Simulation summary

formula, space group, theory, electronic permittivity, lowest optical vibration at Γ [cm⁻¹], "highest vibration at Γ, with the longitudinal shift [cm⁻¹]", mean frequency of the polar vibrations [cm⁻¹]
Sc4TiO8, No. 8, r2SCAN, 4.19, 49, 823, 102